DFT results

[DFT (LDA)] ordered VW₀.₅Mo₀.₅S₄ (Pmm2) (remark: doubtful: the average over energy may be far from the value at the Fermi level itself, and can even change the other way): electronic density of states near the Fermi level (within about 0.4 eV) = 0.461 states/eV per atom
[LAK] NbWSe4 (P-6m2), neutral W-on-Nb antisite, 24-atom cell (remark: doubtful): electronic density of states near the Fermi level (within about 0.4 eV) = 0.254 states/eV per atom